Simulation summary

At the r²SCAN level, interstitial O at the coincidence interface of RhAl(110) with O-terminated α-quartz SiO2(0001) (most stable interstitial site, one solute atom per 1.25 nm², matched at 10:6 surface cells, rotated by 0°, SiO2 strained by 0.9% and -1.1%) (remark: not checked against measurements; an idealized interface, with no sites tried inside the SiO2; the partner has distorted) shows a segregation energy relative to an interstitial site in bulk RhAl (negative = favourable) of -2.89 eV.
At the GGA-PBEsol level, the Σ3 (111)[1-10] symmetric tilt grain boundary in CsCl-type RhAl with interstitial N (one solute per 0.61 nm² of boundary area) (remark: not checked against measurements) shows a segregation energy for the energetically preferred site, interstitial solute in bulk RhAl as reference (negative = stable segregation) of -1.26 eV.